HSE06 predicts that a P-for-S substitution in IrSSb in Pbca (remark: further charges may be stable) has a (+/-) charge transition level above the VBM of 0.50 eV and a (+/-) charge transition level below the CBM of 1.59 eV.
r2SCAN with HSE06 band edges predicts that K on Na's site in KNaNdTaO5 in P4/nmm (in the growth that favours it most) (remark: further charges may be stable) has an E_form (EF at midgap) of 0.54 eV.
r2SCAN with spin–orbit coupling gives Fe2La2Mn in C2/m a magnetocrystalline anisotropy constant of 0.40 MJ/m³ and a magnetic anisotropy energy (MAE) of 0.092 meV per magnetic atom.
r2SCAN gives LiN3Pu2 in Immm an E_form of -1.30 eV/atom.
r2SCAN with spin–orbit coupling gives GaPtV2 in P4/mmm a magnetocrystalline anisotropy constant of -0.77 MJ/m³ and a magnetic anisotropy energy (MAE) of -0.14 meV per magnetic atom.
r2SCAN gives AuCu5Zn7 in Imm2 an electric field gradient (EFG) Vzz at gold nuclei of 4.22 ×10²¹ V/m², an asymmetry parameter of the electric field gradient at Au of 0.04, an Au quadrupolar coupling constant CQ (absolute value) of 55.8 MHz and a highest NQR transition frequency for Au of 27.9 MHz.
HSE06 with spin–orbit coupling gives ZnS0.1875Se0.3125Te0.5/Al0.375Ga0.625As0.375Sb0.625 on InAs0.3125P0.6875(110) (remark: this method failed a lab check: barrier for electrons) a ΔEc (Al0.375Ga0.625As0.375Sb0.625 relative to ZnS0.1875Se0.3125Te0.5) of 0.184 eV.
r2SCAN+rVV10 gives Ag2Al2Se3Te in C2 a square root of the per-axis mean-square displacement (MSD) of Ag at 0 K of 0.055 Å, a square root of the per-axis mean-square displacement (MSD) of Al at 0 K of 0.054 Å, a square root of the per-axis mean-square displacement (MSD) of Te at 0 K of 0.042 Å and a square root of the per-axis mean-square displacement (MSD) of Se at 0 K of 0.046 Å.
HSE06 with spin–orbit coupling gives hole carriers in Ag2CdO4 in I41/a (remark: The holes are so heavy that they may hop rather than move in bands, which the calculation assumes) a Seebeck coefficient at 600 K and a carrier concentration of 1e+18 cm⁻³ of 865 uV/K, a Seebeck coefficient at 600 K and a carrier concentration of 1e+19 cm⁻³ of 667 uV/K, a Seebeck coefficient at 600 K and a carrier concentration of 1e+20 cm⁻³ of 469 uV/K and a Seebeck coefficient at 600 K and a carrier concentration of 1e+21 cm⁻³ of 271 uV/K.
r2SCAN+rVV10 gives the tetragonal TaO2(100)/tetragonal NbAs(001) interface (remark: the work of separation and contact potential missed their lab checks) an interfacial work of separation of 0.78 J/m² and a CPD of 0.23 eV.
r2SCAN predicts that La2IrZn in Amm2 has an electric field gradient (EFG) Vzz at iridium nuclei of 23.7 ×10²¹ V/m², an asymmetry parameter of the electric field gradient at Ir of 0.87, an Ir quadrupolar coupling constant CQ (absolute value) of 468 MHz and a highest NQR transition frequency for Ir of 262 MHz.
r2SCAN with HSE06 band edges gives a Mg-for-In substitution in InO3Sc in R-3 (under the most favorable growth conditions for the defect) (remark: further charges may be stable) an E_form (EF at midgap) of 0.48 eV.